formula  case  theory  remark  result
clean TiN(100)  reaction [C4H9S]* + Mo(MeCp)(CO)2(NO) → [C4H9S]Mo(MeCp)(CO)(NO)* + CO (Mo(MeCp)(CO)2(NO) = dicarbonyl(methylcyclopentadienyl)(nitrosyl)molybdenum) at a full inhibitor layer of butanethiol (bound by BuSH → C4H9S* + ½ H2; 5.6 per nm²), 1.78 nm² cell  optB88-vdW//r2SCAN+rVV10  not checked against measurements; from a constrained structure, not a true saddle; the reference layer relaxed to a lower form  E<sub>TS</sub> − E<sub>IS</sub>, with the adsorbed state as initial state (IS) 4.45 eV
amorphous HfO2 with 6.7 OH per nm²  reaction C8H11O3Si* + H2O → C8H12O3Si + OH* at a full inhibitor layer of trimethoxy(phenyl)silane (bound by SiPh(OMe)3 + H* → SiC8H11O2* + CH4O; 2.5 per nm²), 1.19 nm² cell  optB88-vdW//r2SCAN+rVV10  r2SCAN+rVV10 missed its lab check on layers' densities and losses; a higher saddle may lie on the way; an unconfirmed saddle; one patch of a glass that a learned potential made  E<sub>TS</sub> − E<sub>IS</sub>, with the adsorbed state as initial state (IS) 1.05 eV; ΔE‡ relative to the separated reactants 0.40 eV
methylated amorphous SiO<sub>2</sub> with 2.8 Si-CH<sub>3</sub>/nm² and 1.4 OH/nm² (model of SiOCH)  reaction [C2H3O2]* + Ru(acac)2(CO)2 → [C2H3O2]Ru(acac)2(CO)* + CO (Ru(acac)2(CO)2 = bis(acetylacetonato)dicarbonylruthenium) at a full inhibitor layer of acetic acid (bound by AcOH + OH* → C2H3O2* + H2O; 0.7 per nm²), 1.45 nm² cell  r2SCAN+rVV10  not checked against measurements; crowded by its periodic images; one patch of a glass that a learned potential made; the slab may have a lower form  E<sub>TS</sub> − E<sub>IS</sub>, with the adsorbed state as initial state (IS) 2.91 eV
amorphous Al<sub>2</sub>O<sub>3</sub> with 7.2×10¹⁴ OH/cm²  reaction Si3H8 → SiH(SiH3)2* + H* (with one of the surface's OH pulled off it and onto the Si in the product's settled form, so that the unit has no bond to the surface), 1.11 nm² cell  ωB97M-V//r2SCAN+rVV10  r2SCAN+rVV10 missed its lab check on barriers; a higher saddle may lie on the way; includes a surface proton's move; one patch of a glass that a learned potential made; the slab has a lower form  E<sub>TS</sub> − E<sub>IS</sub>, with the adsorbed state as initial state (IS) 1.61 eV
Si(100)-(2×1), with one H on each dimer atom, carrying the product of Mo(MeCp)(CO)2(NO) → Mo(MeCp)(CO)(NO)* + CO  reaction MoH(MeCp)(CO)(NO)* + H2 → MoH2(CO)(NO)* + MeCpH, 1.18 nm² cell  ωB97M-V//r2SCAN+rVV10  not checked against measurements; a lower path may exist  E<sub>TS</sub> − E<sub>IS</sub>, with the adsorbed state as initial state (IS) 1.58 eV; ΔE‡ relative to the separated reactants 1.50 eV
clean ruthenium (0001) surface  reaction Ta(NtBu)(NMe2)3 → C10H26N4Ta* + H* (by C-H scission; Ta(NtBu)(NMe2)3 = (tert-butylimido)tris(dimethylamido)tantalum) at a full inhibitor layer of (dimethylamino)trimethylsilane (bound by SiMe3(NMe2) → SiC5H14N* + ½ H2; 1.9 per nm²), 1.57 nm² cell  optB88-vdW//r2SCAN+rVV10  not checked against measurements; an unconfirmed saddle; the inhibitors move aside, over an unknown barrier  E<sub>TS</sub> − E<sub>IS</sub>, with the adsorbed state as initial state (IS) 1.48 eV
clean copper (111) surface  reaction Rh(acac)3 → C15H20O6Rh* + H* (by C-H scission; Rh(acac)3 = tris(acetylacetonato)rhodium), 1.48 nm² cell  r2SCAN+rVV10  this method missed its lab check on barriers; a lower, reacted state exists  E<sub>TS</sub> − E<sub>IS</sub>, with the adsorbed state as initial state (IS) 0.63 eV